Simulation summary

We ran transition-state theory on HSE06-D3(BJ)//r²SCAN+rVV10 on the reaction O-H* + Ru(tmm)(CO)3 → O-Ru(CO)3(tmm·H)* (Ru(tmm)(CO)3 = tricarbonyl(trimethylenemethane)ruthenium) at a full inhibitor layer of (dimethylamino)trimethylsilane (bound by SiMe3(NMe2) + H* → SiC3H9* + C2H7N; 3.4 per nm²) on amorphous InGaZnO4 with 6.9 OH/nm² (1.16 nm² surface unit cell, gas-phase pressure of 10 Pa) (remark: not checked against measurements; a surface atom is drawn up, over an unknown barrier; from a constrained structure, not a true saddle; one patch of a glass that a learned potential made; the final products' energy is unknown; the slab has a lower form; with estimated vibrations) and found that its log10 of the net rate per site in s⁻¹ at 150 °C, for this reaction in the absence of competing ones is -39.1, its log10 of the net rate per site in s⁻¹ at 250 °C, for this reaction in the absence of competing ones is -31.7 and its log10 of the net rate per site in s⁻¹ at 350 °C, for this reaction in the absence of competing ones is -26.8.
When gaseous SiCl(CH2CH3)(CH3)2 is calculated with ωB97X-D3(BJ), the permanent electric dipole moment (μ) is 2.28 D.
We ran CCSD(T)//ωB97X-D3(BJ) on the gas-phase ion-pair formation e⁻ + AgCl(CNMe) → Ag(CNMe)⁺ + Cl⁻ + e⁻ (CNMe: methyl isocyanide) (remark: not checked against measurements) and found that its Eth (thermochemical, 0 K) is 6.45 eV.
When the band of the O-H stretch of hydrogen-bonded OH bonded to two Al (the 3rd highest in wavenumber of 3 such; one mode per cell) at the reacting site after the step O-H* + MoF6 → O-MoF5* + HF on hydroxyl-terminated α-Al2O3(0001) (15.3 μ-OH/nm²) (slab model with a cell area of 1.4 nm²) is calculated with DFT-PBEsol (remark: such values missed their lab check in r2SCAN+rVV10; the product may have lower forms), the harmonic wavenumber is 3464 cm-1.
We ran r²SCAN+rVV10 with PBEsol's Born charges and ε∞ on perovskite CaTiO3 with 1 substitutional Y_Ti and 1 interstitial H in 8 formula units (most stable configuration found, fully relaxed, P1 symmetry, pseudocubic a ≤ b ≤ c, clamped single-domain values at 0 K) (remark: this method missed its lab check; the cell is polar, so this may be a frozen ferroelectric's response; r2SCAN+rVV10 overestimates undoped CaTiO3's permittivity) and found that its mean static relative permittivity is 74.9, its static dielectric constant ε0 in the a direction is 62.3, its static relative permittivity along the b axis is 127 and its static dielectric constant along c is 35.2.
When the reaction Ru(dmbd)(CO)3 → Ru(dmbd)(CO)2* + CO (Ru(dmbd)(CO)3 = tricarbonyl(2,3-dimethylbutadiene)ruthenium) at a full inhibitor layer of butylphosphonic acid (bound by BuPO3H2 + OH* → PC4H10O3* + H2O; 3.4 per nm²), less one molecule per cell, on amorphous SiO2 with 4.1 OH/nm² (1.45 nm² periodic slab model) is calculated with ωB97M-V//r²SCAN+rVV10 (remark: not checked against measurements; from a constrained structure, not a true saddle; one patch of a glass that a learned potential made; the constraint may raise the top; the slab has a lower form; the true top may be higher), the TS energy relative to separated reactants is 1.73 eV and the activation energy from the adsorbed state is 2.66 eV.
When the intermediate in the aqueous cleavage of the Si-Si bond of SiH3-SiH3 (a cluster model of silicon) by HF (3 further explicit waters, etchant at 1 mol/L, associative path; at this point: adduct) is calculated with ωB97M-V/SMD//B3LYP-D4, the WBI(Si–Si_leaving) is 0.98, the IAO-derived charge of the silicon center is 0.53 e, the IAO-derived partial atomic charge on the Si being displaced is 0.36 e and the Si–F Wiberg index for the newly created bond is 0.27.
When a C substitutional on O paired with a C substitutional on O (CO–CO) in monoclinic hafnium oxide (charge +1, at a 3-fold site of O, C1 symmetry, local vibrational mode: the only one, mainly a stretch of C-C) is calculated with RPBE at r²SCAN's lattice (remark: its lab check passed, but had no case like this), the harmonic wavenumber is 1605 cm-1.
We ran DFT-PBEsol on defective WZ Al0.83Sc0.17N ([V_cation] = 4.17% of cation sites, [V_N] = 4.17% of N sites, mutually compensating) (stress-free, Al38Sc8N46 SQS supercell, one configuration) (remark: the same calculation in r2SCAN+rVV10 missed its lab check) and found that its electromechanical coupling coefficient k_t² is 18.7 %.
We ran r²SCAN+rVV10 on a vacuum-separated Hf0.5Zr0.5O2 (112) slab containing 8 cation planes and constructed from the tetragonal structure (space group P42/nmc) (cations ordered in alternating Hf and Zr planes, 3 NH3 added to each face of the 37 Å² surface cell, Miller indices for a 3.6 × 3.6 × 5.2 Å cell) (remark: not checked against measurements; it may have no barrier to the lower form; some molecules are loosely bound and turn easily; sensitive to the arrangement of H; only metastable; the k-mesh can miss a band edge) and found that its average ionization potential of the two surfaces is 4.86 eV, its electron affinity referenced to the mean vacuum level of the two surfaces is 0.89 eV and its calculated energy gap (counting any surface states) is 3.97 eV.
We ran transition-state theory with Eckart tunneling on ωB97M-V//ωB97X-D3(BJ) on the bimolecular gas-phase addition step SiH4 + MoO2Br2 → Mo(SiH3O)(OH)Br2 (remark: not checked against measurements; needs a change of spin, so may be far slower; may be far slower at low pressure; a path in another spin may be far faster) and found that its log10 k (k in cm³ molecule⁻¹ s⁻¹, 100 °C, singlet path, high-pressure limit) is -38.6, its log10 k (k in cm³ molecule⁻¹ s⁻¹, 200 °C, singlet path, high-pressure limit) is -33.5, its log10 k (k in cm³ molecule⁻¹ s⁻¹, 300 °C, singlet path, high-pressure limit) is -30.0 and its log10 k (k in cm³ molecule⁻¹ s⁻¹, 400 °C, singlet path, high-pressure limit) is -27.5.
We ran scalar-relativistic r²SCAN on a single gas-phase pair of neutral Si and Fe atoms (lowest-energy electronic solution found, interaction potential in units of the bare nucleus–nucleus Coulomb energy) (remark: not checked against measurements) and found that its screening function at an interatomic distance of 1.8 Å is -0.000537 and its screening function at an interatomic distance of 2 Å is -0.000977.
When gaseous PBr (name: phosphorus monobromide) is calculated with ωB97X-D3(BJ), the P–Br separation is 2.165 Å.
When the reaction Ru(C2H5)Cp(CO)2* → Ru(cyclo[CCHCHCHCH])(C2H5)(CO)2* + H* on Ru(0001) precovered with 1.3 (Cp) per nm² (periodic surface cell of 1.59 square nanometres) is calculated with rev-vdW-DF2, the C-H separation at the saddle point for the dissociating bond is 1.44 Å, the magnitude of the imaginary frequency at the transition state in the rigid-slab approximation is 727 cm-1, the q_ads(TS), net Bader charge is -1.25 e and the ΔE_ZPE‡ for the forward reaction is -0.16 eV.
We ran DFT-PBEsol on CoW2B2 (Immm, orthorhombic) (r2SCAN-relaxed structure, a < b < c) and found that its average Fermi velocity is 4.14 ×10⁵ m/s.
We ran HISS on N on O's site in amorphous In-Zn oxide (In:Zn = 1:3) (at an O site originally bonded to Zn at 1.95 Å, Zn at 1.98 Å, Zn at 2.01 Å, In at 2.22 Å) (remark: a learned potential made the glass; not checked against measurements, and a related check on crystals missed; a single hole may be bound too weakly; one site in one model) and found that its effective correlation energy U is -0.13 eV.
We ran r²SCAN with semicore states on a Zn atom (bonded to 4 O at 1.86 to 2.08 Å) in a-InGaZnO (In:Ga:Zn = 1:1:4) (sample 1, generated by quenching, no defect introduced) (remark: such values missed their lab check; a learned potential made the glass) and found that its C_Q (e²qQ/h) of ⁶⁷Zn is -25.1 MHz.
We ran PBE0-D3(BJ)//ωB97X-D3(BJ) on the gas-phase dissociation P(OH)2 → P(OH) + OH (remark: not checked against measurements) and found that its bond dissociation energy (BDE) at 0 K is 3.99 eV.
We ran r²SCAN+rVV10 on zinc blende AlN with In on 16.7% of the cation sites (stress-free, one quasi-random Al40In8N48 cell) (remark: not checked against measurements) and found that its cell length a is 4.464 Å.
When the gas-phase dissociative electron attachment e⁻ + MoO2H2 → Mo(O)H2⁻ + O is calculated with r²SCAN-D4//ωB97X-D3(BJ) (remark: not checked against measurements; a ground state's spin is unsure), the Eth (thermochemical, 0 K) is 5.45 eV.
We ran DFT-r2SCAN on antipolar o-Hf0.5Zr0.5O2 (Pbca) with 6.25% Y cation substitution compensated by 1.56% vacancies on the O sublattice (film constrained in plane to the (001) net of the polar phase, biaxially strained by +1%, own lowest-energy orientation, alloy modeled by one Hf15Zr15Y2O63 SQS) (remark: not checked against measurements) and found that its calculated energy gap (counting any defect levels) is 4.04 eV.
We ran transition-state theory on optB88-vdW//r²SCAN+rVV10 on tris(dimethylamino)silane adsorbed on a-Si3N4 surface bearing 4.3 NH2 groups and 4.3 NH groups per nm² (1.16 nm² periodic slab model) (remark: not checked against measurements; one patch of a glass that a learned potential made; the reference surface relaxed to a lower form; the slab has a lower form) and found that its Arrhenius activation energy of molecular desorption at 250 °C is 0.88 eV, its log10 of the first-order rate constant for molecular desorption in s⁻¹ at 150 °C is 7.7, its log10 of the first-order rate constant for molecular desorption in s⁻¹ at 250 °C is 9.7, its log10 of the first-order rate constant for molecular desorption in s⁻¹ at 350 °C is 11.1 and its log10 of the first-order rate constant for molecular desorption in s⁻¹ at 450 °C is 12.0.
When an In atom (bonded to 6 O at 2.08 to 2.37 Å) in a-InGaZnO (In:Ga:Zn = 2:3:1) (sample 2, generated by quenching, no defect introduced) is calculated with HSE06 on r²SCAN geometries (remark: such values missed their lab check, which had only other elements; a learned potential made the glass), the ¹¹⁵In NMR quadrupolar coupling parameter C_Q is 203 MHz.
When brittle cleavage parallel to the (100) crystallographic plane of zirconium carbide (ZrC) (Fm-3m, cubic) (both surfaces Zr–C terminated, initial interplanar distance 2.36 Å at the cleavage plane) is calculated with RPBE on rescaled r²SCAN geometries (remark: not checked against measurements), the relaxed work of separation W_sep in the 1×1 surface cell (both surfaces combined) is 2.85 J/m², the unrelaxed cleavage energy (total for both faces) is 3.02 J/m² and the ideal cleavage strength (rigid separation, estimated at the opening where the r2SCAN stress peaks) is 24.1 GPa.